Simulation summary

| Compound | Space group | System | Method | Remark | Result |
|---|---|---|---|---|---|
| Ge(110), with one H on each top Ge atom | - | etch step (*Ge)(*GeH)GeF2 + H2O(g) → (*Ge)GeF2(OH) + *GeH2 (H2O breaking the Ge-Ge chain bond; once the site has reacted with 1 HF), 1.36 nm² cell | r2SCAN+rVV10 | - | Δμ⊥ per cell (initial surface → TS, outward positive) 0.20 e Å; transition-state Hirshfeld charge of the reacting oxygen atom -0.18 e; transition-state Hirshfeld charge of the reacting hydrogen atom 0.05 e; change in outward dipole moment per cell from the initial surface to the adsorbed products 0.09 e Å |
| HZO (HfZrO4) | Pc | La-Sr pair (La_{Zr}–Sr_{Hf}), polar orthorhombic phase, Hf and Zr in alternate (001) planes, charge -1, atom: Zr with 8 O at 1.99 to 2.56 Å, 3.8 Å from the defect | r2SCAN ΔSCF | such values missed their lab check, which had only other elements | Zr 3d core-level shift relative to the perfect crystal -0.34 eV; Zr 3d BE shift due to initial-state effects, relative to the perfect lattice -0.35 eV; final-state contribution to the Zr 3d core-level shift relative to the perfect crystal 0.01 eV |
| InGaZnO4 in a low-density amorphous state at 5.24 g/cm³ | - | H atom (neighbours Zn at 1.75 Å (which has 2 O), In at 1.90 Å (3 O); nearest O at 2.53 and 2.93 Å) at an O vacancy holding one H (charge 0; as H on metal; the missing O was bonded to 2 In, 1 Ga and 1 Zn; nearest metals Zn at 1.7 Å, Ga at 1.9 Å, In at 2.3 Å, In at 2.6 Å and In at 3.9 Å) | HSE06 on r2SCAN geometries | not checked against measurements; a learned potential made the glass; this form is never the stable one in HSE06 | ¹H Fermi contact hyperfine coupling 113 MHz; ¹H hyperfine interaction along the principal axis of weakest coupling 106 MHz; ¹H hyperfine coupling tensor principal component (intermediate in magnitude) 106 MHz; ¹H HFCC (largest-magnitude principal component) 127 MHz |
| anatase titanium dioxide | - | Ni substitutional on Ti (Ni_{Ti}), charge -2, spin 1, about D2d symmetry, nucleus: O with 2 Ti at 1.86 to 1.87 Å and 1 Ni at 2.09 Å, 2.09 Å from the atom with the most spin, mean of 2 alike | r2SCAN on HSE06 geometries | in a test radical the isotropic part was over 25% off the all-electron value | ¹⁷O isotropic hyperfine coupling constant -19.8 MHz; anisotropic ¹⁷O hyperfine coupling constant b (A∥ = a + 2b) -5.06 MHz |
| near-interface F-decorated C_Si defect in the polar-face SiO2/4H-SiC stack | - | at a depth of 0.8 Å in 4H-SiC, measured from interface 1 between its Si face (0001) and SiO2 | HISS | one site in one model; the same calculation in HSE06 missed its lab check | (+1/0) charge transition level above the VBM of 4H-SiC 1.72 eV |
| zb-GaN:Be,Ti with Be on 4.17% and Ti on 4.17% of cation sites | - | fully relaxed, single Ga44Be2Ti2N48 SQS | GGA-PBEsol | not checked against measurements | unit-cell parameter a 4.482 angstrom |
| baddeleyite (zirconia) | - | C-N pair (C_{O}–N_{O}), charge 0, spin 1/2, on the O site with 4 Zr at a mean 2.21 Å and the O site with 3 Zr at a mean 2.09 Å, about C1 symmetry, nucleus: C with 1 N at 1.41 Å and 4 Zr at 2.13 to 2.46 Å, part of the defect, 1.41 Å from the atom with the most spin | PBEsol on HSE06 geometries | this charge is never the stable one | A_iso(¹³C) 4.06 MHz; dipolar ¹³C hyperfine coupling constant T (A∥ = a_iso + 2T) 27.2 MHz; Voronoi spin population of the atom 0.328 electrons |
| tetragonal hafnium silicate (HfSiO4) | I41/amd | F-Y pair (F_{O}–Y_{Hf}), charge -1, spin 1/2, about Cs symmetry, nucleus: O with 1 Si at 1.64 Å and 2 Hf at 2.08 to 2.28 Å, 1.64 Å from the atom with the most spin, mean of 2 alike | HSE | this charge is never the stable one | integrated p spin density inside the atomic PAW sphere 0.037 electrons |
| amorphous In-Ga-Zn oxide (In:Ga:Zn = 4:1:1) | - | In atom (bonded to 5 O; 3.56 Å from the defect) at an O vacancy (charge +2; the missing O was bonded to 4 In; nearest metals In at 2.2 Å, In at 2.4 Å, In at 2.5 Å, In at 2.7 Å and In at 3.6 Å) | HSE06 on r2SCAN geometries | such values missed their lab check, which had only other elements; a learned potential made the glass | ¹¹⁵In quadrupole coupling C_Q (eQV_zz/h) 155 MHz |
| a-GaZnO (Ga:Zn = 2:1) | - | Zn atom (neighbours O at 1.89, 1.96, 1.96 and 1.99 Å; nearest metal Ga at 2.83 Å), defect-free, melt-quenched sample 6 | HSE06 ΔSCF on r2SCAN geometries | not checked against measurements; a learned potential made the glass | zinc 2p core-level binding energy minus its mean value in the film without defects -0.13 eV |
| dissociation of adsorbed MoO2Br into MoO2* and Br* on Si-terminated Mo5Si3(110) | - | - | RPBE//rev-vdW-DF2 | no saddle, and the path may rise further | maximum energy along the proposed reaction path, relative to the adsorbed reactant 0.04 eV |
| cubic tungsten mononitride (WN) | Pm-3m | Mg substitutional on W (Mg_{W}), rich limits from the elemental reference phases or the onset of spontaneous vacancy formation, neglecting secondary compound phases | optB86b-vdW on r2SCAN geometries | not checked against measurements | solution energy of Mg under W-rich conditions, relative to bulk Mg 1.19 eV; solution energy of Mg under N-rich conditions, relative to bulk Mg 0.10 eV |
| a-GaZnO (Ga:Zn = 5:1) | - | Ga atom (bonded to 6 O at 1.87 to 2.19 Å), defect-free, melt-quenched sample 8 | r²SCAN | such values missed their lab check; a learned potential made the glass | ⁷¹Ga quadrupolar coupling constant C_Q -17.8 MHz; electric-field-gradient (EFG) asymmetry η 0.79 |
| 3C-gallium phosphide | - | vacancy-H pair (V_{Ga}–H_{i}), charge -2, C3v symmetry, local vibrational mode: the 2nd highest of 3, a bend or wag of H across its bond to P, 2-fold degenerate | r²SCAN | - | harmonic wavenumber 599 cm⁻¹; harmonic vibrational frequency (64-site supercell, single k-point) 634 cm⁻¹; harmonic frequency with the defect's H replaced by D 455 cm⁻¹ |
| trigonal Al3Ni2 | P-3m1 | vacancy-mediated migration of Co, substitutional on the Al site, paired with V_Al | optB86b-vdW on r2SCAN geometries | not checked against measurements; an upper bound; activation energies built on it missed their lab check | migration energy in the (001) plane 1.10 eV; upper limit on the migration energy for diffusion in all three dimensions 1.32 eV; peak energy of the highest impurity–vacancy exchange step, measured from the most strongly bound impurity–vacancy pair 1.10 eV |
| gas-phase protolysis Ru(acac)2(CO)2 + HCl → Ru(acac)Cl(CO)2 + Hacac | - | Hacac: acetylacetone (enol), acac: acetylacetonate | transition-state theory with Eckart tunneling on PW6B95-D3(BJ)//ωB97X-D3(BJ) (ωB97X-V for some structures) | the same calculation in ωB97M-V missed its lab check on rates | log10 of the bimolecular rate constant in cm³/(molecule·s) at 100 °C (high-pressure limit) -23.4; log10 of the bimolecular rate constant in cm³/(molecule·s) at 200 °C (high-pressure limit) -21.2; log10 of the bimolecular rate constant in cm³/(molecule·s) at 300 °C (high-pressure limit) -19.8; log10 of the bimolecular rate constant in cm³/(molecule·s) at 400 °C (high-pressure limit) -18.8 |
| SiI2CH3* → SiICH3* + I* on Si-terminated HfSi(210) (b < c < a) | - | - | harmonic transition-state theory on r2SCAN+rVV10//rev-vdW-DF2 | the same calculation in rev-vdW-DF2 missed its lab check on barriers | decadic logarithm of the forward rate coefficient in s⁻¹ at 200 °C 12.1; decadic logarithm of the forward rate coefficient in s⁻¹ at 300 °C 12.2; decadic logarithm of the forward rate coefficient in s⁻¹ at 400 °C 12.3; 300 °C reverse rate constant per site at unit coverages, log10(k/s⁻¹) 10.7 |
| V_O with 2 H added near the interface of Al2O3 on As-terminated GaAs(001) | - | 1.8 Å into the amorphous Al2O3 from interface 1, the upper (001) face of GaAs terminated in arsenic, against Al2O3 | r²SCAN | one site in one model; not checked against measurements | binding energy (positive if bound) relative to 2 separate atoms of interstitial H 4.4 Å into the amorphous Al2O3 (Fermi level at the VBM of GaAs) 1.11 eV; binding energy (positive if bound) relative to 2 separate atoms of interstitial H 4.4 Å into the amorphous Al2O3 (Fermi level at mid-gap of GaAs) 0.26 eV; binding energy (positive if bound) relative to 2 separate atoms of interstitial H 4.4 Å into the amorphous Al2O3 (Fermi level at the CBM of GaAs) -0.59 eV |
| aqueous cleavage of the Si-O bond of Si(OH)3-OC2H5 (a cluster model of deposited SiO2) by water | - | +3 explicit H2O, pure H2O, associative | ωB97M-V/C-PCM//B3LYP-D4 | this method missed its lab check | Gibbs free energy of activation ΔG‡ at 25 °C for the greatest climb from the reactants or any previously reached minimum 102.5 kJ/mol; common logarithm of the transition-state theory (TST) rate per bond per second in pure water at 25 °C -5.2 |
| reaction Ni(CH2CHCH2)(Cp)* → Ni(Cp)* + CH2CHCH2* on Si-terminated NiSi2(111) precovered with 5.2 CH2CHCH2 per nm² | - | 1.15 nm² surface supercell | harmonic transition-state theory on RPBE//rev-vdW-DF2 | the barrier may be too high, as the path starts above the reactants' lowest state; counts from the reactant's rearranged layer; the top may be too high, as its layer is in a higher form than the reactant's; the search may have missed a lower arrangement of the layer; the path may rise further; a lower path may have been missed; only an estimate, as no saddle converged; may be too fast, as any rise to the separated fragments isn't counted | log10(reaction probability per collision from the gas) at 300 °C, site blocking by the layer ignored -54.4 |
| free-standing (0001) La2O3 slab (hexagonal, P-3m1) comprising 4 cation layers | - | orientation referred to a 3.9 Å × 3.9 Å × 6.1 Å cell, 2×2 periodic cell, after adsorption of 1 NH3 per 53 Å² on each face | r2SCAN+rVV10 | not checked against measurements; sensitive to the arrangement of H; the k-mesh can miss a band edge | mean IE of the two faces 4.65 eV; electron affinity referenced to the mean vacuum level of the two surfaces 0.70 eV; computed VBM–CBM gap (counting any surface states) 3.95 eV |
| bare In0.5Ga0.5As(110) | - | reacted O3 (split into O2 (on As and Ga) and O (on As and Ga)), coverage 0.69 per nm² | r2SCAN on r2SCAN+rVV10 geometries | the alloy is an ordered stand-in; other products may be lower | ΔE_vac (adsorbate-covered minus adsorbate-free surface) -0.05 eV |
| wurtzite AlN | P63mc | Be on Al's site next to S on N's site, charge 0, atom: Al with 3 N at 1.85 to 1.86 Å and 1 S at 2.24 Å, 2.2 Å from the defect | r²SCAN | - | ground-state Bader charge of Al 2.38 e; Δq_Bader(Al) relative to the pristine bulk -0.02 e |
| HF-modified H:Si(100)-(2×1) (0.8 added HF/nm², originally one H per dimer atom) | - | recoil ejection of H from the surface, 3.705 eV H recoil perpendicular to and away from the surface, site 0.01 Å below the outermost atom, 1 H–Si surface bond, cell area 1.18 nm², 0 K, one run | r2SCAN molecular dynamics | - | magnetic moment from the spin density inside the H's atomic spheres at a simulation time of 2.13 fs 0.00 μ_B; magnetic moment from the spin density inside the H's atomic spheres at a simulation time of 4.93 fs 0.00 μ_B; magnetic moment from the spin density inside the H's atomic spheres at a simulation time of 9.13 fs 0.32 μ_B; magnetic moment from the spin density inside the H's atomic spheres at a simulation time of 15.16 fs 0.36 μ_B |
| reaction Ti(CH3NCH2)(N(CH3)2)Cl2* → Ti(N(CH3)2)Cl2* + CH3NCH2* on Si-terminated C49-TiSi2(021) (axes a < c < b) | - | - | rev-vdW-DF2 | this method missed its lab check | energy barrier for the surface reaction from the adsorbed initial state 0.75 eV |
| one S atom on isolated graphene with one C6 ring removed and the dangling bonds of its 6 rim carbons each saturated by one F | - | - | RPBE-D3(0) on r2SCAN+rVV10 geometries | r2SCAN+rVV10 missed the one such barrier measured; partly strain, at r2SCAN+rVV10's lattice constant | TS energy for crossing the sheet (free-atom reference) 0.57 eV; energy at the transition state for passing through, with respect to adsorption on the pristine sheet 1.18 eV |
| diamond (carbon) | - | S-H pair (S_{C}–H_{i}), charge-state-specific ground-state geometry | HSE | a charge isn't stable at this strain | strain-induced change in formation energy of the defect in charge state -1 with the Fermi level at the valence band maximum, most favourable orientation, (001) biaxial strain of -2% 840 meV; strain-induced change in formation energy of the defect in charge state -1 with the Fermi level at the valence band maximum, most favourable orientation, (001) biaxial strain of +2% -1668 meV |
| borosilicate glass with four B to 15 Si (modelled as Si30B8O72) | - | reaction Si-O + NH3 → Si-NH2 + H-O of one molecule with one Si-O bond, at one 1.61 Å bond picked as typical, with the attacked Si bonded to 4 O, and the leaving O to 2 Si at an angle of 144° to the bond, with the molecule beside it, before it reacts | r2SCAN+rVV10 | the glass is a bond-switching model | Si–O distance (attacked atom to leaving atom) 1.61 angstrom; d(Si–N) between the attacked atom and the N from the molecule 3.27 angstrom; N(molecule)–H(transferred) distance 1.02 angstrom; leaving O–transferred H separation 3.29 angstrom |
| N dangling bond backed by two Si in which Se replaces the N, close to the interface of Si3N4 and the polar faces of GaN | - | Si3N4/GaN interface #2 (N-polar, (000-1)), 2.5 Å on the amorphous Si3N4 side | HISS | one site in one model; the same calculation in HSE06 missed its lab check | +2/+1 CTL relative to the GaN VBM 1.74 eV; +1/0 CTL relative to the GaN VBM 2.02 eV |
| corundum (alumina) | - | Ga-H pair (Ga_{Al}–H_{i}), charge-state-specific ground-state geometry | r²SCAN | not checked against measurements | relaxation volume (charge state +1, electron reservoir at the VBM) 6.0 Å³; defect relaxation volume in charge state +1 at EF = E_CBM 13.9 Å³; gradient of formation energy against tensile biaxial strain, (001) plane, charge +1, p-type limit (EF at VBM) -56 meV/%; lowest slope of formation energy vs. tensile strain among defect orientations, uniaxial stress along [100], charge +1, Fermi level at the valence band maximum -53 meV/%; max. dE_f/dε over orientations (uniaxial stress ∥ [100], tensile ε > 0, q = +1, EF = E_VBM) 4 meV/% |
| elementary step Mo(N(CH3)2)4* → Mo(CH3NCH2)(N(CH3)2)3* + H* on a NH-precovered (10.8 nm⁻²) Mo(321) slab | - | 1.67 nm² surface supercell | RPBE//rev-vdW-DF2 | the reactant is unbound in this method, so this means little | energy barrier for the surface reaction from the adsorbed initial state 1.43 eV |
| a bilayer of GaSe-type GaInTe2 (Te-In-Ga-Te from the bottom) on GaSe-type GaInTe2 (Te-Ga-In-Te from the bottom) sliding from AbbA BaaB to AbbA CbbC stacking | - | sites lettered from the bottom, anions in capitals | r2SCAN+rVV10 | not checked against measurements | in-plane lattice parameter a constrained to the monolayer value 4.176 angstrom; magnitude of the electrostatic potential step across a lone GaSe-type GaInTe2 layer on this lattice 0.125 V; interlayer binding energy (in AbbA BaaB stacking) 14.65 meV/Å²; per-cell sliding energy barrier out of AbbA BaaB stacking 20.39 meV per unit cell; sliding barrier per area (out of AbbA BaaB stacking) 1.350 meV/Å²; sliding energy barrier out of the AbbA CbbC stacking 16.14 meV per unit cell |